Task: estimate the r2SCAN result for brownmillerite dicalcium aluminate.
Answer: wavenumber ν̃ of the most intense IR line 460 cm^-1, IR intensity of the most intense mode 900 km/mol, total integrated IR intensity 6466 km/mol and wavenumber of the highest-lying longitudinal polar phonon 900 cm^-1

Q: What does r2SCAN give for tetragonal F13 In1 Sb4 (No. 82)?
A: The wavenumber ν̃ of the most intense IR line is 443 cm^-1, the IR intensity of the most intense mode is 1489 km/mol, the total integrated IR intensity is 5672 km/mol and the wavenumber of the highest-lying longitudinal polar phonon is 582 cm^-1.

Task: estimate the r2SCAN+U and HSE06 result for Tutton salt Tl₂Ni(SO₄)₂·6H₂O.
Answer: wavenumber ν̃ of the most intense IR line 3470 cm^-1, IR intensity of the most intense mode 4624 km/mol, total integrated IR intensity 29347 km/mol and wavenumber of the highest-lying longitudinal polar phonon 3518 cm^-1

Task: estimate the r2SCAN result for tetragonal Bi2 Hf3 Ni4 Sb2 (No. 121).
Answer: wavenumber ν̃ of the most intense IR line 224 cm^-1, IR intensity of the most intense mode 886 km/mol, total integrated IR intensity 2315 km/mol and wavenumber of the highest-lying longitudinal polar phonon 243 cm^-1